With r²SCAN+rVV10, we obtain for Cd2AsCl2 in P21/c a magnetization M of 0.00 μ_B/atom. With r²SCAN+rVV10, we obtain for BaNd2ZnO5 in I4/mcm (remark: 4f moments left out) a magnetization M of 0.00 μ_B/atom. Calculations on Zn8MoP8Se7S16 in Cm with r²SCAN+D4 yield a magnetization M of 0.00 μ_B/atom. Calculations on Co3Ni5 in P2/m with r2SCAN meta-GGA yield a magnetization M of 1.15 μ_B/atom. With DFT (PBEsol), we obtain for Bi6SbO12 in R-3 a magnetization M of 0.00 μ_B/atom. Calculations on UMoO6 in P21/c with r²SCAN+rVV10 yield a magnetization M of 0.00 μ_B/atom. Calculations on yttrium arsenide in F-43m with r²SCAN+rVV10 yield a magnetization M of 0.00 μ_B/atom. With r2SCAN meta-GGA, we obtain for hexagonal praseodymium(III) oxide (remark: 4f moments left out) a magnetization M of 0.00 μ_B/atom. With r2SCAN meta-GGA, we obtain for Cs4RhO5 in P21/m a magnetization M of 0.10 μ_B/atom. Calculations on Cr2Ta2O11 in R-3m with r²SCAN+rVV10 yield a magnetization M of 0.00 μ_B/atom. Calculations on Cd31Be8IrTe40 in P1 with r²SCAN+rVV10 yield a magnetization M of 0.00 μ_B/atom. Calculations on Ca3Al8MoO16 in P1 with r2SCAN meta-GGA (remark: the magnetic order is undecided) yield a magnetization M of 0.14 μ_B/atom. With r²SCAN+rVV10, we obtain for LaGaTe2 in Pmc21 a magnetization M of 0.00 μ_B/atom. Calculations on LiSn4Se5 in I4/m with r²SCAN+rVV10 yield a magnetization M of 0.00 μ_B/atom. Calculations on SrIrGa3 in Cmcm with r2SCAN meta-GGA yield a magnetization M of 0.00 μ_B/atom. With r2SCAN meta-GGA, we obtain for BaIn6 in I4/mmm a magnetization M of 0.00 μ_B/atom. With HSE06 hybrid DFT, we obtain for Ca2TaMoO6 in P21/c a magnetization M of 0.00 μ_B/atom. Calculations on PbZn26S27 in F-43m with r²SCANh yield a magnetization M of 0.00 μ_B/atom. With r2SCAN meta-GGA, we obtain for copper magnesium tin sulfide in I-42m a magnetization M of 0.00 μ_B/atom. With r²SCAN+rVV10, we obtain for Y2OsC2 in Pnma a magnetization M of 0.00 μ_B/atom. Calculations on CuZn2GaTe4 in I-42m with HSE06+D3 yield a magnetization M of 0.00 μ_B/atom. With r2SCAN meta-GGA, we obtain for ZrNbC in Pnma a magnetization M of 0.00 μ_B/atom. With r2SCAN meta-GGA, we obtain for BaIr2B2 in I4/mmm a magnetization M of 0.00 μ_B/atom. With r2SCAN meta-GGA, we obtain for Ag2CuPS4 in I-4 a magnetization M of 0.00 μ_B/atom.